DFT results

With DFT-PBEsol, we obtain for In substituting for Tl in LuTlS2 [R-3m] (1 in 7) a calculated largest energy gap near the Fermi level of 0.957 eV and a calculated electronic gap between occupied and empty levels of 0.957 eV.

With SCAN, we obtain for a Bi substitutional on Sr in SrCa3O4 [Pm-3m, no. 221] (on 1 of 4 sublattice sites) (remark: doubtful: the moment doesn't fit the electron count, so bands are partly filled on this k-mesh) a total magnetic moment per cell of 0.704 μ_B and a maximum atom-resolved spin moment of 0.023 μ_B.